First-principles data

Task: estimate the r2SCAN+rVV10 result for amorphous In60Sn21Ga11Zn8 oxide (remark: a learned potential made the glass).
Answer: density (d) 6.664 g cm⁻³, E-modulus 116 GPa, mean coordination of the cations 5.54, average bond distance 2.109 Å and formation energy -1.79 eV/atom

Task: estimate the r2SCAN+rVV10 result for melt-quenched amorphous Ge6Sb31Se63 (remark: a learned potential made the glass).
Answer: density (d) 5.007 g cm⁻³, E-modulus 18.2 GPa, average atomic coordination 2.57, average bond distance 2.586 Å and formation energy -0.180 eV/atom